compound & symmetry & system & method & remark & result \\
\hline
the reaction SiIN(CH3)2* → SiN(CH3)2* + I* on Si-terminated tetragonal MoSi2(112) & - & - & optB88-vdW//rev-vdW-DF2 & the same calculation in rev-vdW-DF2 missed its lab check & E$_{TS}$ − E$_{IS}$, with the adsorbed reactant as initial state 0.15 eV \\
β-ZrF4(100) & - & reaction Zr* + 4 F* + 2 HI(g) → Zr vacancy + ZrF2I2(g) + 2 HF(g) at a top Zr atom (originally bonded to 6 F), 1.54 nm² cell & RPBE//r2SCAN+rVV10 & r2SCAN+rVV10 missed its lab check on which materials etch & net reaction energy per atom removed 1.37 eV \\
HfSiO4 & I41/amd & vacancy of O, charge +1, spin 1/2, about Cs symmetry, nucleus: Hf with 7 O at 2.06 to 2.22 Å, 3.12 Å from the atom with the most spin & hybrid DFT (HSE06) & this charge is never the stable one; the isotropic part lacks core polarization & isotropic component of the ¹⁷⁷Hf hyperfine tensor -6.88 MHz; axial part (A∥ − A$_{iso}$)/2 of the ¹⁷⁷Hf hyperfine tensor 1.73 MHz \\
aqueous [Cu(C5H7O2)(OH)(H2O)2] & - & square pyramidal, doublet, ligand bound by 2 carbonyl O; ligand, in any protonation state: acetylacetonate & ωB97M-V/SMD//B3LYP-D4 with no outer waters & - & IAO-derived charge on the copper atom 1.40 e; intrinsic atomic orbital charge on the acetylacetonate ligand -0.71 e; mean net charge per inner-sphere water molecule in the intrinsic atomic orbital basis 0.05 e; IAO partial charge of the OH ligand -0.80 e; maximum hydrogen IAO charge 0.433 e; spin density condensed to the copper atom 0.73 \\
rutile SnO2 & P42/mnm & Al on Sn's site, charge -1, no free-carrier scattering, averaged over directions & PBEsol (partly with r2SCAN force constants) + T-matrix and Boltzmann transport & the same calculation in r2SCAN missed its lab check on dopants that give free carriers; the defect's scattering is probably a little low & concentration of defects at which the phonon thermal conductivity at 300 K falls by 10% 4.9e+19 per cm³; concentration of defects at which the phonon thermal conductivity at 300 K falls by 50% 7.3e+20 per cm³ \\
*CH$_{2}$NCH → *CH$_{2}$N + *CH on the Si-terminated (112) facet of tetragonal-phase WSi$_{2}$ & - & - & r2SCAN+rVV10//rev-vdW-DF2 & the same calculation in rev-vdW-DF2 missed its lab check; the barrier may be too low, as DFT didn't follow the whole path & E$_{TS}$ − E$_{IS}$, with the adsorbed reactant as initial state 1.48 eV \\
bare Mo(110) & - & reaction SiH3(NiPr2) → SiH3* + NiPr2* (SiH3(NiPr2) = (diisopropylamino)silane), 1.12 nm² cell & optB88-vdW//r2SCAN+rVV10 & r2SCAN+rVV10 missed its lab check on barriers & energy barrier with respect to the adsorbed state 0.56 eV; transition-state energy referenced to the reactants at infinite separation -2.22 eV \\
4H-SiC & P63mc & C on Si's site next to F on C's site, in its lowest form at each charge & DD-r2SCAN & not checked against measurements & (+1/0) CTL above the VBM 2.17 eV; dε(+1/0)/dP, referenced to the VBM 1 meV/GPa; pressure coefficient of E$_{C}$ − ε(+1/0) 2 meV/GPa \\
W(CO)$_{6}$ on the 2×1 Si(100) surface, each dimer half OH- and half H-terminated, with the OH ends all on one side of the row & - & non-dissociative adsorption, θ = 0.85 nm⁻² & r2SCAN+rVV10 & - & minimum non-bonding separation of adsorbate O from surface Si 3.08 Å; largest W-C bond length change upon adsorption -0.011 Å \\
adlayer of hfac on Cu(111) & - & 1.41 nm² cell, hfac: hexafluoroacetylacetonate & rev-vdW-DF2 & not checked against measurements & adsorbate formation energy, averaged over the adlayer at 0.7/nm², with respect to H$_{2}$O(g), CH$_{4}$(g), HF(g) and H$_{2}$(g) 9.38 eV; adsorbate formation energy, averaged over the adlayer at 2.1/nm², with respect to H$_{2}$O(g), CH$_{4}$(g), HF(g) and H$_{2}$(g) 9.19 eV; adsorbate formation energy, averaged over the adlayer at 2.8/nm², with respect to H$_{2}$O(g), CH$_{4}$(g), HF(g) and H$_{2}$(g) 9.27 eV; adsorbate formation energy, averaged over the adlayer at 3.5/nm², with respect to H$_{2}$O(g), CH$_{4}$(g), HF(g) and H$_{2}$(g) 9.67 eV \\
R3m InGaZnO$_{4}$ with 6.25% of the O atoms replaced by Se (3.1×10²¹ cm⁻³) & - & crystal with Ga and Zn in separate layers, periodic array of neutral dopants, site beside 1 Ga and 3 Zn, at the undoped r2SCAN lattice, site symmetry 3m, no spin-orbit coupling & HSE06 on r2SCAN geometries & not checked against measurements; another form is close in energy, and other methods may prefer it; the valence band edge is ill-defined & theoretical mean energy of the lowest impurity band in the gap (above the valence band edge) 0.19 eV; theoretical bottom of the lowest impurity band in the gap (above the valence band edge) 0.00 eV; theoretical top of the lowest impurity band in the gap (above the valence band edge) 0.29 eV; filling of the lowest impurity band in the gap 100 %; share on Se of the lowest impurity band in the gap 34 %; share on Se's neighbors of the lowest impurity band in the gap 20 % \\
gaseous SnCl3(NHMe) & - & name: trichloro(methylamido)tin & ωB97X-D3(BJ) & - & widest Cl–Sn–N angle 114 degrees \\
perovskite-phase SmScO$_{3}$ & - & space group Pnma, zero stress, pseudocubic axes with a ≤ b ≤ c & r2SCAN+rVV10 & not checked against measurements; from finite fields, so perhaps 2-3% low & optical dielectric constant along the a axis 4.33; clamped-ion permittivity along the b axis 4.56; ε$_{∞}$ (E ∥ c) 4.56 \\
amorphous Al2O3 with 7.2 OH per nm² & - & (dimethylamino)dimethyl(octyl)silane adsorbed, 2.22 nm² cell, gas at 10 Pa & transition-state theory on optB88-vdW//r2SCAN+rVV10 & not checked against measurements; crowded by its periodic images; one patch of a glass that a learned potential made; the slab has a lower form & log10 of the equilibrium site occupancy (fraction of sites) by the intact molecule at 250 °C, neglecting reactions -0.8 \\
a free-standing (001) film of 3 cation layers cut from monoclinic (P21/c) Hf0.5Zr0.5O2 & - & Hf and Zr in alternate planes, bare & PBEsol on r2SCAN+rVV10 geometries & not checked against measurements; it may have no barrier to the lower form; only metastable & surface energy per unit area (mean of both faces) 1.8 J m⁻²; ΔE$_{tot}$ w.r.t. the bulk P21/c phase 986.9 meV per cation; absolute value of the vacuum-level discontinuity across the film 0.30 eV \\
gas-phase reaction TiCl4 + H2 → TiHCl3 + HCl & - & - & transition-state theory on r2SCAN-D4//PBE0-D3(BJ) & not checked against measurements; the saddle lies below the separated products & base-10 logarithm of the per-molecule reaction rate in s⁻¹ at 200 °C and p(co-reactant) = 100 Pa -14.2; base-10 logarithm of the per-molecule reaction rate in s⁻¹ at 300 °C and p(co-reactant) = 100 Pa -10.9; base-10 logarithm of the per-molecule reaction rate in s⁻¹ at 400 °C and p(co-reactant) = 100 Pa -8.5 \\
OH-terminated m-ZrO$_{2}$($\bar{1}$11) (4.5 bridging OH nm⁻²) & - & Cl atom (in Cl3Si; bonded to Si, and to Zr of the surface; one of 2 alike) of the adsorbed product of the step O-H* + SiCl4 → O-SiCl3* + HCl, surface coverage 0.75 nm⁻² & r2SCAN+rVV10 & the product may have lower forms & interatomic distance between bonded Cl and Si atoms 2.08 Å; chlorine–zirconium bond distance to the surface 3.02 Å; vertical distance above the highest heavy atom of the adsorbate-free surface 1.4 Å \\
freestanding Ga$_{2}$O$_{3}$ membrane with (100) faces and 6 cation layers, taken from the β polymorph (C2/m) & - & indexed with a = 12.2 Å, b = 3.0 Å, c = 5.8 Å, slab cell relaxed in plane, per-area values normalized to the as-cut area, no adsorbates & PBEsol on r2SCAN+rVV10 geometries & not checked against measurements & surface energy per unit area (mean of both faces) 0.6 J m⁻²; energy relative to the bulk β (C2/m) phase 104.4 meV per cation; absolute value of the vacuum-level discontinuity across the film 0.00 eV \\
InGaZnO$_{4}$ (amorphous) & - & Zn atom (bonded to 5 O at 1.93 to 2.22 Å), pristine, quenched model 8 & LAK on r2SCAN geometries & such values missed their lab check; a learned potential made the glass & ⁶⁷Zn quadrupolar coupling constant C_Q -25.0 MHz \\
N occupying the oxygen site in amorphous 2:2:1 In-Ga-Zn oxide & - & at an O site with original bond lengths of 1.83 and 1.99 Å (Ga–O) and 2.14 Å (In–O) & DFT (r2SCAN) & a learned potential made the glass; not checked against measurements, and a related check on crystals missed; one site in one model & (+1/−1) CTL above the VBM 0.56 eV \\
amorphous SiO2 with 4.1 OH per nm², carrying the product of O-H* + Mo(PhEt)2 → O-Mo(PhEt)(PhEt·H)* & - & reaction Mo(PhEt)(PhEt·H)* + H2 → Mo(PhEt·H)(H2)* + PhEt (with the co-reactant's H-H bond parted), 1.45 nm² of surface per supercell & r2SCAN+rVV10 & one patch of a glass that a learned potential made; the precursor's own reaction is doubtful; the slab has a lower form & q$_{B}$(reacting Mo, TS) from Bader charge analysis 1.43 e \\
Hf in place of one Si atom 4.2 Å below the Si-terminated TaSi2(10-12) surface & - & - & r2SCAN+rVV10 on rescaled rev-vdW-DF2 geometries & the same calculation in rev-vdW-DF2 missed its lab check on pure metals & reaction energy ΔE for host + Hf(s) → Hf-substituted host + Si(s) 1.60 eV \\
gas-phase dissociation CoCp(C2H4)2⁺ → Co(C2H4)2 + Cp⁺ & - & - & ωB97M-V//ωB97X-D3(BJ) & not checked against measurements; the double hybrid and the other functionals disagree; spin-contaminated & dissociation energy at 0 K 4.77 eV \\
gas-phase reaction La(OiPr)3 → La(OH)(OiPr)2 + propene & - & - & ωB97M(2)//PBE0-D3(BJ) & not checked against measurements & enthalpy of activation at 298 K (one step) 273.6 kJ/mol \\